DFT results

r2SCAN+rVV10 gives the reaction W-O + H2S → W-SH + H-O of one molecule with one W-O bond in WO₃ glass (at one 2.02 Å bond picked as typical, with the attacked W bonded to 5 O, and the leaving O to 2 W at an angle of 170° to the bond, with the molecule beside it, before it reacts) (remark: a learned potential made the glass; other bonds change too; its cells are open ones, with large voids) a W(attacked)–O(leaving) distance of 2.12 Å, a W···S separation of the attacked centre and the guest molecule's S of 2.92 Å, an interatomic distance between the reacting molecule's S and the migrating H of 1.35 Å and a leaving O–transferred H separation of 3.32 Å.